{"formula": "Hf2CSn", "sg": "R-3m", "xc": "DFT (r2SCAN)", "mean density of states in a window of roughly ±0.4 eV centred on E_F [states/eV per atom]": 0.426}
{"formula": "SrGaSi", "sg": "P-6m2", "case": "Al substituting for Ga, 1 in 8", "xc": "r²SCAN+SOC", "mean density of states in a window of roughly ±0.4 eV centred on E_F [states/eV per atom]": 0.336}
{"formula": "monoclinic W3Mo8", "sg": "C2/m, No. 12", "case": "Ta_Mo (site 4 of 4), 1 in every 24 substituted", "xc": "DFT (r2SCAN)", "mean density of states in a window of roughly ±0.4 eV centred on E_F [states/eV per atom]": 0.520}
{"formula": "tetragonal SnGe", "sg": "P-4m2, No. 115", "xc": "hybrid DFT (HSE06)", "mean density of states in a window of roughly ±0.4 eV centred on E_F [states/eV per atom]": 0.062}
{"formula": "Ba5InAl5", "sg": "P-6m2", "case": "neutral C interstitial, 33-atom cell", "xc": "DFT (r2SCAN)", "mean density of states in a window of roughly ±0.4 eV centred on E_F [states/eV per atom]": 0.613}
{"formula": "purple gold (AuAl2)", "case": "Mo_Au, 6.25% Mo-doped", "xc": "SCAN", "mean density of states in a window of roughly ±0.4 eV centred on E_F [states/eV per atom]": 0.364}
{"formula": "orthorhombic AgMnTiS4", "sg": "Imma, No. 74", "case": "neutral S_Ag, 28-site supercell", "xc": "MGGAC", "mean density of states in a window of roughly ±0.4 eV centred on E_F [states/eV per atom]": 0.230, "spin polarisation of the electronic states near the Fermi level [%]": 32.56, "total spin magnetic moment of the cell [Bohr magnetons]": 0.822, "largest local magnetic moment (spin contribution) [Bohr magnetons]": 3.599}
{"formula": "HfV2P", "sg": "Cmcm", "xc": "DFT-LDA", "mean density of states in a window of roughly ±0.4 eV centred on E_F [states/eV per atom]": 0.605}
{"formula": "diamond-cubic germanium", "sg": "Fd-3m, No. 227", "case": "S_Ge, 1 in every 54 substituted", "xc": "DFT-LDA", "mean density of states in a window of roughly ±0.4 eV centred on E_F [states/eV per atom]": 0.100}
{"formula": "rhombohedral Ca2Pd3Zn", "sg": "R-3m, No. 166", "case": "Y_Ca, 1 in every 8 substituted", "xc": "r²SCAN+SOC", "mean density of states in a window of roughly ±0.4 eV centred on E_F [states/eV per atom]": 0.360}
{"formula": "trigonal Hf3S5Te", "sg": "P3m1, No. 156", "xc": "rev-vdW-DF2", "remark": "doubtful", "mean density of states in a window of roughly ±0.4 eV centred on E_F [states/eV per atom]": 0.184}
{"formula": "cubic Zr7In", "sg": "Fm-3m, No. 225", "xc": "DFT (PBEsol)", "mean density of states in a window of roughly ±0.4 eV centred on E_F [states/eV per atom]": 1.371}
{"formula": "CuAl2-type iron digermanide", "case": "Sc_Ge, 1 in every 16 substituted", "xc": "hybrid DFT (HSE06)", "mean density of states in a window of roughly ±0.4 eV centred on E_F [states/eV per atom]": 0.270, "spin polarisation of the electronic states near the Fermi level [%]": 13.55, "total spin magnetic moment of the cell [Bohr magnetons]": 16.24, "largest local magnetic moment (spin contribution) [Bohr magnetons]": 2.665}
{"formula": "monoclinic Ni2AgSn4", "sg": "C2/m, No. 12", "xc": "hybrid DFT (HSE06)", "mean density of states in a window of roughly ±0.4 eV centred on E_F [states/eV per atom]": 0.289}
{"formula": "TiAl7", "sg": "C2/m", "case": "neutral Ti interstitial, 32-atom cell", "xc": "HSEsol", "mean density of states in a window of roughly ±0.4 eV centred on E_F [states/eV per atom]": 0.374}
{"formula": "RuB2", "sg": "Pmmn", "case": "Si substituting for Ru, 6.25% Si", "xc": "vdW-DF", "mean density of states in a window of roughly ±0.4 eV centred on E_F [states/eV per atom]": 0.265}
{"formula": "Nb4AlC3 MAX phase", "case": "Li_Al, 25% Li-doped", "xc": "DFT (r2SCAN)", "mean density of states in a window of roughly ±0.4 eV centred on E_F [states/eV per atom]": 0.314}
{"formula": "rhombohedral Sc2Ge3S3Te3", "sg": "R3m, No. 160", "xc": "rVV10", "mean density of states in a window of roughly ±0.4 eV centred on E_F [states/eV per atom]": 0.330}
{"formula": "trigonal Au2In3", "sg": "P-3m1, No. 164", "case": "Ag_Au, 25% Ag-doped", "xc": "vdW-DF3-opt2", "mean density of states in a window of roughly ±0.4 eV centred on E_F [states/eV per atom]": 0.379}
{"formula": "tetragonal Ir3Si", "sg": "I4/mcm, No. 140", "case": "Cd_Ir (12-fold site), 4.17% Cd-doped", "xc": "MS-PBEl", "mean density of states in a window of roughly ±0.4 eV centred on E_F [states/eV per atom]": 0.508}
{"formula": "orthorhombic ZrCuGa", "sg": "Pnma, No. 62", "case": "Fe_Cu, 1 in every 8 substituted", "xc": "DFT (PBEsol)", "mean density of states in a window of roughly ±0.4 eV centred on E_F [states/eV per atom]": 0.677}
{"formula": "Rh3Pd", "sg": "P4/mmm", "xc": "DFT (PBEsol)", "mean density of states in a window of roughly ±0.4 eV centred on E_F [states/eV per atom]": 1.452}
{"formula": "orthorhombic MnCoAl12", "sg": "Amm2, No. 38", "case": "neutral V_Al (next to 10 Al and 1 Mn), 42-site supercell", "xc": "DFT (r2SCAN)", "mean density of states in a window of roughly ±0.4 eV centred on E_F [states/eV per atom]": 0.302}
{"formula": "orthorhombic La2RhNi8Al", "sg": "Cmmm, No. 65", "xc": "OFR2", "mean density of states in a window of roughly ±0.4 eV centred on E_F [states/eV per atom]": 1.005}